compound & space group & theory & maximum magnetic moment on an individual atom [μ_B] & μ_0M_s [T] & E(lowest non-FM order) − E(FM) [meV per magnetic atom] \\
\hline
MnAsO4 & P21/c, no. 14 & r2SCAN+U & 3.32 & 0.65 & 3 \\
MgCoAs2O7 & C2, no. 5 & r2SCAN+U & 2.63 & 0.00 & -1 \\